Computed values

Task: estimate the r2SCAN+rVV10 result for C10H18CuN6S2 [P-1].
Answer: me* 27.00 mₑ

Q: What does r2SCAN meta-GGA give for Hf2ZrNi4Bi4 [I-42m]?
A: The me* is 0.80 mₑ.

Task: estimate the r2SCAN meta-GGA result for barium bismuth tantalate [Cmc21].
Answer: me* 0.52 mₑ

Q: What does r2SCAN meta-GGA give for Sm3CuGeS7 [P63]?
A: The me* is 0.81 mₑ.